| Crystal | Case | Theory | Remark | Interstitial-solute surface segregation energy, bulk WSi2 reference, as-cleaved solute position (negative for favorable segregation) [eV] |
|---|---|---|---|---|
| B interstitial segregant at the (114)[1-10] symmetrical tilt grain boundary in C11b-type WSi2 | one impurity atom per 0.82 nm² | DFT (r2SCAN) | not checked against measurements | -2.49 |